DFT results

Formula & Space group & Theory & Interband ε$_{2}$ at 0.5 eV & Interband ε$_{2}$ at 0.75 eV & Interband ε$_{2}$ at 1 eV & Interband ε$_{2}$ at 1.25 eV & Interband ε$_{2}$ at 1.5 eV & Interband ε$_{2}$ at 2 eV \\
\hline
Sc$_{2}$RhPd & Fm-3m & r2SCAN & 77 & 41 & 15 & 9.1 & 8.6 & 8.7 \\